Calculated properties

[r2SCAN+U+rVV10] Rb2NaMnF6 (rubidium sodium manganese fluoride) [I4/mmm]: calculated band gap = 1.7 eV
[DD-RSH-CAM with spin-orbit coupling] Cs2SnTeS2 [C2/m]: calculated band gap = 3.8 eV
[HSE06 hybrid DFT] Na2AgSb (sodium silver antimonide) [P6_3/mmc]: calculated band gap = 0.5 eV
[r2SCAN meta-GGA] intermetallic MnPt15Al4 [P4/mmm]: calculated band gap = 0.0 eV
[r2SCANh] LiYS2 (lithium yttrium sulfide) [Pmmn]: calculated band gap = 3.1 eV
[r2SCAN meta-GGA] CaIrO3-type NaZnF3: calculated band gap = 5.0 eV
[HSE06 hybrid DFT] ThVN3 (thorium vanadium nitride) [R3c]: calculated band gap = 2.0 eV
[HSE06 hybrid DFT] KAuTe (potassium gold telluride) [Pmma]: calculated band gap = 2.1 eV